Computed values

[r²SCAN+rVV10] Sc7In3S12 in C2/c: calculated density = 3.61 g/cm³, energy relative to competing phases = 20 meV per atom, cohesion energy = 5.22 eV/atom
[r2SCAN meta-GGA] LaAgAl3 in I4mm: calculated density = 5.16 g/cm³, energy relative to competing phases = -29 meV per atom, cohesion energy = 3.98 eV/atom, electronic DOS g(EF) = 0.26 per eV per atom
[r2SCAN meta-GGA] KCuZnTe2 in I-4m2: calculated density = 5.15 g/cm³, energy relative to competing phases = 36 meV per atom, cohesion energy = 2.78 eV/atom [lab value: KCuZnTe2 (tetragonal, I4/mmm): density = 5.172 g/cm³ (X-ray density)]
[r2SCAN meta-GGA] V6CN in Pnn2: calculated density = 5.99 g/cm³, cohesion energy = 5.60 eV/atom, electronic DOS g(EF) = 0.668 per eV per atom